Simulation summary

r2SCANh gives In$_4$AlP$_3$Sb$_2$ (space group #119) a calculated E$_g$ (direct) of 1.055 eV.
GW (G₀W₀@PBE) predicts that ScAlO$_3$ (space group #148) has a calculated E$_g$ (direct) of 7.100 eV.